With r2SCAN on HSE06 geometries, we obtain for a nearest-neighbor Si_Hf–W_Hf pair in HfZrO4 (hafnium zirconium oxide) (Pc) (polar orthorhombic phase, Hf and Zr in alternate (001) planes, charge -1, spin 3/2, about C1 symmetry, nucleus: O with 1 Si at 1.67 Å and 2 Zr at 2.16 to 2.32 Å, 3.15 Å from the atom with the most spin) (remark: in a test radical the isotropic part was over 25% off the all-electron value) an isotropic ¹⁷O HFCC of -5.83 MHz and an anisotropic part b of the ¹⁷O hyperfine interaction (A∥ = a_iso + 2b) of -1.07 MHz. Calculations on As on Si's site next to Sn on Si's site in α-quartz SiO2 (P3221) (charge 0, spin 1/2, about C1 symmetry, nucleus: O with 1 Si at 1.62 Å and 1 As at 1.79 Å, 1.79 Å from the atom with the most spin) with HSE06 (remark: this charge is never the stable one) yield an isotropic ¹⁷O HFCC of -150 MHz, an anisotropic part b of the ¹⁷O hyperfine interaction (A∥ = a_iso + 2b) of -32.2 MHz, a ¹⁷O nuclear quadrupole coupling e²Qq/h of -6.59 MHz, a quadrupole asymmetry parameter of 0.43, a net spin within the atom's Voronoi cell of 0.190 electrons and a local s-channel spin population (PAW-sphere projection) of 0.018 electrons.